First-principles data

According to r2SCAN, Fe5Co2 [P-1] (remark: metallic, and in good metals electrons carry most of the heat) has a bulk modulus divided by modulus of rigidity of 1.93, a speed of sound (longitudinal) of 6.35 km s⁻¹, a shear wave velocity of 3.51 km s⁻¹, a v_m of 3.91 km s⁻¹, a T_D of 517 K and a glass limit of κ_lat of 1.5 W/(m K).
According to r2SCAN, BaZrMoN4 [P21/m] has a bulk modulus divided by modulus of rigidity of 3.58, a speed of sound (longitudinal) of 4.39 km s⁻¹, a shear wave velocity of 1.98 km s⁻¹, a v_m of 2.23 km s⁻¹, a T_D of 259 K and a glass limit of κ_lat of 0.71 W/(m K).